DFT results

crystal	space group	method	result
AmS2I2	P-1	r2SCAN+rVV10	E_exf 13.2 meV/Å²; exfoliation energy E_exf 64 meV atom⁻¹; monolayer work function 6.13 eV; net magnetic moment of the monolayer 5 μB per formula unit
Ca2P2S6	#12	r2SCAN+rVV10	E_exf 12.8 meV/Å²; exfoliation energy E_exf 47 meV atom⁻¹; monolayer IP 7.16 eV; monolayer electron affinity χ 4.16 eV; single-layer thickness (outermost atoms, center to center) 3.37 Å